Calculated properties

Formula  Symmetry  System  Theory  Remark  Result
Li3BaNb4O12  Im-3  neutral Nb vacancy, 40-atom cell, from the pure elements  DFT (PBEsol)  -  energy of formation 12.08 eV
Ca3Au8Si3  P-1  -  WC  -  average DOS within approximately ±0.4 eV of the Fermi level 0.357 states/eV per atom
Sr3AgIn  Cmcm  (001) surface, 11.3 Å film  GAM  -  work function φ 2.82 eV
CdZnSeTe  I212121, #24  -  rev-vdW-DF2  -  calculated largest gap near EF 0.539 eV; calculated E_gap (HOMO-LUMO) 0.539 eV
Zr2Nb2C3  R-3m, #166  -  v2-sregTM  -  average DOS within approximately ±0.2 eV of the Fermi level 0.538 states/eV per atom
Mg2Cd2SeTe3  C2, #5  -  DFT (r2SCAN)  -  lattice constant a 9.040 Å; lattice constant b 12.79 Å; unit cell dimension c 9.035 Å
(001) IrRh2 surface  I41/amd, #141  d_slab = 11.4 Å  DFT (PBEsol)  -  work function φ 5.47 eV
Sc5SnBi4  I4/m, #87  -  DFT (r2SCAN)  -  lattice constant a 9.470 Å; unit cell dimension c 5.988 Å; density ρ 7.295 g/cm^3; mean nearest-neighbour distance 2.969 Å; smallest interatomic separation 2.943 Å
Sr2ZnWO6  I4/m  (100) surface, 5.5 Å film  DFT (LDA)  doubtful: it includes the strain energy of another functional's geometry  surface formation energy 1.27 J m-2
(100) SrCa2Ga2 surface  I4/mmm, #139  d_slab = 14.5 Å  SCAN+rVV10  -  average DOS within approximately ±0.2 eV of the Fermi level 0.778 states/eV per atom
Ba2CuO3  Immm, #71  arsenic-on-oxygen substitution (AsO) (next to 2 Cu), 1 in every 15 substituted  DFT (PBEsol)  -  average DOS within approximately ±0.4 eV of the Fermi level 0.219 states/eV per atom
(110) aluminium monoxycarbide surface  I-42d, #122  d_slab = 9.4 Å  SevenNet-l3i5+D3(BJ) (machine-learned potential)  -  surface formation energy 2.15 J m-2
MgHg3Se2Te2  Pmm2  -  DFT (r2SCAN)  -  lattice constant a 4.506 Å; lattice constant b 4.513 Å; unit cell dimension c 12.49 Å
CaAuAs  P63mc, #186  -  HISS  doubtful: the k-points may have missed a band edge, or a crossing of bands  calculated bandgap energy 0.17 eV
BeCdHg2Te4  I-4, #82  -  MACE-MPA-0 (machine-learned potential)  -  B0 38 GPa
SrMg2H6  P4/mmm  neutral H vacancy (site 3 of 3), 72-atom cell  mBJ  -  total magnetization of the cell 1 Bohr magnetons; largest local magnetic moment (spin contribution) 0.034 Bohr magnetons